First-principles data

Crystal; Case; Method; Remark; Result
Ta(HF)NF2 adsorbed on N-terminated ε-TaN(10-11); -; rev-vdW-DF2; some starts fell apart, so it may be short-lived; "total net Bader charge summed over the adsorbate atoms -0.56 e; adsorption-induced work function change at a coverage of one adsorbate per 1.12 nm² 0.11 eV; highest adsorbate normal-mode frequency (harmonic approximation) 3460 cm⁻¹"
SiHCl3-adsorbed hydroxylated α-Al2O3 (0001) surface, 15.3 bridging OH groups/nm²; adsorbed as the whole molecule, 0.73 per square nanometre; r2SCAN+rVV10; -; "q_ads (Bader, net) 0.01 e; change in vacuum level on adsorption 0.21 eV"
CCO adsorbed on Co(0001); -; rev-vdW-DF2; -; "total net Bader charge summed over the adsorbate atoms -0.59 e; adsorption-induced work function change at a coverage of one adsorbate per 0.85 nm² 0.22 eV; highest adsorbate normal-mode frequency (harmonic approximation) 2071 cm⁻¹"
Co(Me-amd) adsorbed on Al/Co-terminated CoAl(110); Me-amd: N,N'-dimethylacetamidinate; rev-vdW-DF2; -; "total net Bader charge summed over the adsorbate atoms -0.80 e; adsorption-induced work function change at a coverage of one adsorbate per 0.91 nm² -1.51 eV; highest adsorbate normal-mode frequency (harmonic approximation) 3054 cm⁻¹"
CHCHCHCHC adsorbed on the Ir(111) surface; -; rev-vdW-DF2; -; "total net Bader charge summed over the adsorbate atoms -0.50 e; adsorption-induced work function change at a coverage of one adsorbate per 1.03 nm² -0.93 eV; highest adsorbate normal-mode frequency (harmonic approximation) 3068 cm⁻¹"
CpH adsorbed on Al/Ni-terminated NiAl(110) precovered with 6.4 Al(CH3) per nm²; simulation cell of 0.94 nm² in the surface plane; rev-vdW-DF2; -; "total net Bader charge summed over the adsorbate atoms 0.01 e; adsorption-induced work function change -0.11 eV; highest adsorbate normal-mode frequency (harmonic approximation) 3134 cm⁻¹"
AlMe3 adsorbed on bare amorphous HfO2; coverage 0.84 per nm², intact; r2SCAN+rVV10; one small patch, and a learned potential made the glass; "q_ads (Bader, net) 0.19 e; change in vacuum level on adsorption -0.12 eV"
SiHF2 on (131)-oriented C54 TiSi2 with a mixed Si/Ti terminating layer (crystal axes chosen so that a < b < c); -; rev-vdW-DF2; -; "total net Bader charge summed over the adsorbate atoms -0.52 e; adsorption-induced work function change at a coverage of one adsorbate per 1.11 nm² 0.57 eV; highest adsorbate normal-mode frequency (harmonic approximation) 1346 cm⁻¹"